When Cu substituting for Zr in c-Zr3N4 (space group I-43d) (8.33% Cu) is calculated with r²SCAN, the lattice constant a is 6.772 Å, the mean distance from the doped site to its 8 nearest neighbours is 2.377 Å and the change in volume per atom is -0.199 %. When In8As7Sb (space group P-4m2, tetragonal) is calculated with HSE06, the calculated widest gap near the Fermi level is 0.274 eV and the calculated gap between filled and empty levels is 0.274 eV. We ran SevenNet-0 (machine-learned potential) on a neutral Bi interstitial in Bi2InSe4I (space group C2/m) (24-atom cell, from the pure elements) and found that its defect formation energy is 0.78 eV. When the (100) surface of PdAu2Al6 (space group Immm) (6.3 Å film) is calculated with LDA (remark: doubtful), the density of states within about 0.2 eV of the Fermi level is 0.349 states/eV per atom.